First-principles data

r²SCAN+rVV10 run on a-InGaZnO4 functionalized with OH at 6.9 groups/nm², surface Zn atom (bonded to 3 O, and to Cl of the adsorbate; 3.3 Å below the adsorbate-free surface's top heavy atom) beside reacted GaCl3 (split into Cl2Ga (on O) and Cl (on Zn)), coverage 0.86 per nm² (remark: one small patch, and a learned potential made the glass; the surface is metastable, as it has a lower form; other products may be lower) finished: min. Zn-O bond distance = 1.89 angstrom, max. Zn-O bond distance = 2.13 angstrom, bond length between surface Zn and adsorbate Cl = 2.28 angstrom
r²SCAN on r²SCAN+rVV10 geometries run on amorphous SiO2 after drying, with 1.4 free OH/nm² and exposed, strained Si centers, W atom (in F5W; bonded to 5 F, and to O of the surface) of reacted WF6 (split into F5W (on O) and F (on Si)), coverage 0.69 per nm² (remark: one small patch, and a learned potential made the glass; the surface is metastable, as it has a lower form; other products may be lower; less sure, as electrons probably drifted into a level that the hole pulls down) finished: QTAIM charge of W in the presence of the core hole, including the hole's charge = 3.21 e, screening electrons gained by the adsorbate with the core hole (Bader count, which overstates charge transfer) = 0.48